Simulation summary

DFT-PBEsol predicts that Zr3NbN4 in Pmmm (using the HfZr3N4 cell parameters) has a mean distance to the nearest neighbour of 2.260 Å and a mean distance from the Nb site to its 6 nearest neighbours of 2.266 Å.
DFT-PBEsol predicts that CdZnS2 in R3m (+3% shear strain between [0001] and [11-20]) has a mean distance to the nearest neighbour of 2.385 Å, a shortest distance from S to its first shell of neighbours of 2.310 Å and a longest distance from S to its first shell of neighbours of 2.510 Å.
DFT-PBEsol gives ScTiMn4 in F-43m (-3% biaxial strain in the (111) plane, other dimensions held) a mean distance to the nearest neighbour of 2.452 Å, a shortest distance from Ti to its first shell of neighbours of 2.717 Å and a longest distance from Ti to its first shell of neighbours of 2.913 Å.
DFT (r2SCAN) predicts that Al3InN2As2 in P3m1 (strained +1.2% in shear between [1-100] and [11-20]) has a mean distance to the nearest neighbour of 2.156 Å, a shortest distance from N to its first shell of neighbours of 1.878 Å and a longest distance from N to its first shell of neighbours of 2.193 Å.
DFT (r2SCAN) gives AlInPAs in P3m1 (strained +3% in shear between [1-100] and [0001]) a mean distance to the nearest neighbour of 2.457 Å, a shortest distance from In to its first shell of neighbours of 2.524 Å and a longest distance from In to its first shell of neighbours of 2.644 Å.
DFT (r2SCAN) gives V2MoO8 in Cmm2 (-2.25% uniaxial strain along [010], other dimensions held) a mean distance to the nearest neighbour of 1.714 Å, a shortest distance from Mo to its first shell of neighbours of 1.690 Å and a longest distance from Mo to its first shell of neighbours of 1.880 Å.
DFT (r2SCAN) predicts that AgPt4Sr in F-43m (using the CaPt4Ag cell parameters) has a mean distance to the nearest neighbour of 2.814 Å and a mean distance from the Sr site to its 16 nearest neighbours of 3.160 Å.
DFT (r2SCAN) predicts that SnLi2F6 in P-31m (using the Li2PbF6 cell parameters) has a mean distance to the nearest neighbour of 2.005 Å and a mean distance from the Sn site to its 6 nearest neighbours of 1.990 Å.
DFT (r2SCAN) predicts that Sn3Pt3Zr2Hf in Amm2 (using the HfZr2Pt3Zn3 cell parameters) has a mean distance to the nearest neighbour of 2.669 Å and a mean distance from the Sn site to its 4 nearest neighbours of 2.628 Å.
DFT (r2SCAN) gives Ga5PAs2Sb2 in Imm2 (using the In5PAs2Sb2 cell parameters) a mean distance to the nearest neighbour of 2.641 Å and a mean distance from the Ga site to its 4 nearest neighbours of 2.707 Å.
r2SCAN+D3(BJ) predicts that Ga2Se2S in Cm ((100)-plane biaxial strain: -4.5%, cell clamped out of plane) has a mean distance to the nearest neighbour of 2.334 Å, a shortest distance from S to its first shell of neighbours of 2.246 Å and a longest distance from S to its first shell of neighbours of 2.503 Å.
DFT (r2SCAN) predicts that Al3AgY4 in Pmmm (using the Sc4AgAl3 cell parameters) has a mean distance to the nearest neighbour of 2.931 Å and a mean distance from the Y site to its 8 nearest neighbours of 2.938 Å.
r2SCAN+D3(BJ) predicts that GaBNAs in Amm2 (using the AlBNAs cell parameters) has a mean distance to the nearest neighbour of 1.665 Å and a mean distance from the Ga site to its 2 nearest neighbours of 1.909 Å.
DFT (r2SCAN) gives Mn2B in I4/mcm (using the Co2B cell parameters) a mean distance to the nearest neighbour of 2.128 Å and a mean distance from the Mn site to its 15 nearest neighbours of 2.451 Å.
DFT (r2SCAN) predicts that Zn2Au2La in I4/mmm (+1.5% uniaxial deformation along [001], cell otherwise fixed) has a mean distance to the nearest neighbour of 2.767 Å, a shortest distance from La to its first shell of neighbours of 3.280 Å and a longest distance from La to its first shell of neighbours of 3.280 Å.
DFT-PBEsol gives BaY2Se3 in P-3m1 (on the lattice of BaLa2Se3) a mean distance to the nearest neighbour of 3.033 Å and a mean distance from the Y site to its 6 nearest neighbours of 2.975 Å.
DFT (r2SCAN) predicts that CdBa3O4 in Cmmm (remark: doubtful: two programs disagree under PBEsol) has a mean distance to the nearest neighbour of 2.463 Å.
DFT (r2SCAN) gives Ga3Al2As4Sb in R3m (on the lattice of Ga3Al2P4Sb) a mean distance to the nearest neighbour of 2.403 Å and a mean distance from the As site to its 4 nearest neighbours of 2.404 Å.
DFT (r2SCAN) predicts that SrCu2SiAs in I4mm (on the lattice of SrPd2SiAs) has a mean distance to the nearest neighbour of 2.617 Å and a mean distance from the Cu site to its 4 nearest neighbours of 2.520 Å.
DFT (r2SCAN) predicts that TlPS2Se2 in C2 (using the InPS2Se2 cell parameters) has a mean distance to the nearest neighbour of 2.196 Å and a mean distance from the Tl site to its 4 nearest neighbours of 2.646 Å.
DFT (r2SCAN) predicts that Pd3Mn in Pm-3m (using the MnNi3 cell parameters) has a mean distance to the nearest neighbour of 2.509 Å and a mean distance from the Pd site to its 12 nearest neighbours of 2.509 Å.
DFT (r2SCAN) gives Ga2ZnGeN4 in I-42m (using the ZnAl2GeN4 cell parameters) a mean distance to the nearest neighbour of 1.880 Å and a mean distance from the Ga site to its 4 nearest neighbours of 1.920 Å.
DFT (r2SCAN) gives Al3NPAs in P3m1 (+2% uniaxial deformation along [1-100], cell otherwise fixed) a mean distance to the nearest neighbour of 2.155 Å, a shortest distance from N to its first shell of neighbours of 1.889 Å and a longest distance from N to its first shell of neighbours of 1.890 Å.
r2SCAN+rVV10 gives hexagonal BN (strained +3% in shear between [11-20] and [1-100]) a mean distance to the nearest neighbour of 1.433 Å, a shortest distance from N to its first shell of neighbours of 1.433 Å and a longest distance from N to its first shell of neighbours of 1.455 Å.
DFT (r2SCAN) gives chalcopyrite MgSiAs2 in I-42d (-3% biaxial strain in the (110) plane, other dimensions held) a mean distance to the nearest neighbour of 2.375 Å, a shortest distance from As to its first shell of neighbours of 2.316 Å and a longest distance from As to its first shell of neighbours of 2.566 Å.
DFT (r2SCAN) predicts that Al3CuRu2 in Cmmm (using the Ru2AuAl3 cell parameters) has a mean distance to the nearest neighbour of 2.585 Å and a mean distance from the Cu site to its 14 nearest neighbours of 2.801 Å.
DFT (r2SCAN) gives In2O3 in Pbcn ((001)-plane biaxial strain: +4.5%, cell clamped out of plane) a mean distance to the nearest neighbour of 2.194 Å, a shortest distance from O to its first shell of neighbours of 2.170 Å and a longest distance from O to its first shell of neighbours of 2.395 Å.
DFT (r2SCAN) predicts that ZnMg3O4 in P-6m2 ((0001)-plane biaxial strain: +1.5%, cell clamped out of plane) has a mean distance to the nearest neighbour of 2.037 Å, a shortest distance from Mg to its first shell of neighbours of 2.037 Å and a longest distance from Mg to its first shell of neighbours of 2.110 Å.
hybrid DFT (HSE06) gives BiIn2SbS6 in Pmn21 ((100)-plane biaxial strain: +1.5%, cell clamped out of plane) a mean distance to the nearest neighbour of 2.548 Å, a shortest distance from S to its first shell of neighbours of 2.451 Å and a longest distance from S to its first shell of neighbours of 3.183 Å.
DFT-PBEsol gives AlLaSi in P-6m2 (using the LaAlGe cell parameters) a mean distance to the nearest neighbour of 2.743 Å and a mean distance from the Si site to its 3 nearest neighbours of 2.475 Å.
hybrid DFT (HSE06) gives Ag2ZnSnS4 in I-42m (+1.5% biaxial strain in the (001) plane, other dimensions held) a mean distance to the nearest neighbour of 2.451 Å, a shortest distance from Ag to its first shell of neighbours of 2.591 Å and a longest distance from Ag to its first shell of neighbours of 2.591 Å.
DFT-PBEsol predicts that GaNi2La2 in Immm (using the Y2Ni2Ga cell parameters) has a mean distance to the nearest neighbour of 2.610 Å and a mean distance from the La site to its 15 nearest neighbours of 3.135 Å.